Calculations on the reaction Ru(dmbd)(CO)3 → RuC9H10O3(NH2)* (in which the surface's Si-N bond parts, with what it took from the surface in brackets; Ru(dmbd)(CO)3 = tricarbonyl(2,3-dimethylbutadiene)ruthenium) on NH2/NH-terminated amorphous Si3N4 (4.3 NH2/nm², 4.3 NH/nm²) (1.16 nm² supercell, gas pressure 10 Pa) with transition-state theory on r2SCAN+rVV10 (remark: this method missed its lab check on sticking probabilities; its edge-sharing tetrahedra may be unusually reactive; one patch of a glass that a learned potential made; the product can fall back, so it assumes a further step that takes 1 s; the slab has a lower form; with estimated vibrations) yield a log10 of the net rate per site in s⁻¹, ignoring competing reactions (150 °C) of -16.1, a log10 of the net rate per site in s⁻¹, ignoring competing reactions (250 °C) of -13.7, a log10 of the net rate per site in s⁻¹, ignoring competing reactions (350 °C) of -12.2 and a log10 of the net rate per site in s⁻¹, ignoring competing reactions (450 °C) of -12.5.
With transition-state theory on optB88-vdW//r2SCAN+rVV10, we obtain for the reaction O-H* + AlMe2(OiPr) → O-AlMe(OiPr)* + CH4 (AlMe2(OiPr) = isopropoxodimethylaluminium) on amorphous SiO2 with 4.1 OH/nm² (1.45 nm² supercell, gas pressure 10 Pa) (remark: r2SCAN+rVV10 missed its lab check on sticking probabilities; one patch of a glass that a learned potential made; the adsorbed and transition states count from slightly different forms of the surface; the slab has a lower form; with estimated vibrations) a log10 of the net rate per site in s⁻¹, ignoring competing reactions (150 °C) of 3.2, a log10 of the net rate per site in s⁻¹, ignoring competing reactions (250 °C) of 4.3, a log10 of the net rate per site in s⁻¹, ignoring competing reactions (350 °C) of 4.2 and a log10 of the net rate per site in s⁻¹, ignoring competing reactions (450 °C) of 3.9.
With transition-state theory on r2SCAN+rVV10, we obtain for the reaction Mo(CO)6 → Mo(CO)5* + CO at a full inhibitor layer of methanesulfonic acid (bound by MeSO3H + OH* → CH3SO3* + H2O; 3.6 per nm²) on amorphous Al2O3 with 7.2 OH/nm² (1.11 nm² supercell, gas pressure 10 Pa) (remark: not checked against measurements; an unconfirmed saddle; one patch of a glass that a learned potential made; the slab has a lower form; with estimated vibrations) a log10 of the net rate per site in s⁻¹, ignoring competing reactions (150 °C) of -27.8, a log10 of the net rate per site in s⁻¹, ignoring competing reactions (250 °C) of -22.3 and a log10 of the net rate per site in s⁻¹, ignoring competing reactions (350 °C) of -18.6.
Calculations on the reaction [S]* + Ta(NMe2)5 → NMe2* + [S]Ta(NMe2)4 (Ta(NMe2)5 = pentakis(dimethylamido)tantalum) at a full inhibitor layer of butanethiol (bound by BuSH → C4H9* + S* + ½ H2; 2.7 per nm²) on clean tungsten (110) surface (1.48 nm² supercell, gas pressure 10 Pa) with transition-state theory on optB88-vdW//r2SCAN+rVV10 (remark: not checked against measurements; with estimated vibrations) yield a log10 of the net rate per site in s⁻¹, ignoring competing reactions (150 °C) of -33.2, a log10 of the net rate per site in s⁻¹, ignoring competing reactions (250 °C) of -26.4 and a log10 of the net rate per site in s⁻¹, ignoring competing reactions (350 °C) of -21.8.
Calculations on the reaction RuCpEt(CO)2 → Ru(C5H5)Et(CO)* + CO* (RuCpEt(CO)2 = dicarbonyl(cyclopentadienyl)(ethyl)ruthenium) on clean ruthenium (0001) surface (1.01 nm² supercell, gas pressure 10 Pa) with transition-state theory on r2SCAN+rVV10 (remark: this method missed its lab check on sticking probabilities) yield a log10 of the net rate per site in s⁻¹, ignoring competing reactions (150 °C) of 4.2, a log10 of the net rate per site in s⁻¹, ignoring competing reactions (250 °C) of 4.2, a log10 of the net rate per site in s⁻¹, ignoring competing reactions (350 °C) of 4.1 and a log10 of the net rate per site in s⁻¹, ignoring competing reactions (450 °C) of 4.1.
With transition-state theory on optB88-vdW//r2SCAN+rVV10, we obtain for the reaction O-H* + Hf(NO3)4 → O-Hf(NO3)3* + HNO3 on amorphous HfO2 with 6.7 OH/nm² (1.19 nm² supercell, gas pressure 10 Pa) (remark: r2SCAN+rVV10 missed its lab check on sticking probabilities; a lower, reacted state exists; one patch of a glass that a learned potential made) a log10 of the net rate per site in s⁻¹, ignoring competing reactions (150 °C) of 2.5, a log10 of the net rate per site in s⁻¹, ignoring competing reactions (250 °C) of 3.9, a log10 of the net rate per site in s⁻¹, ignoring competing reactions (350 °C) of 4.0 and a log10 of the net rate per site in s⁻¹, ignoring competing reactions (450 °C) of 4.0.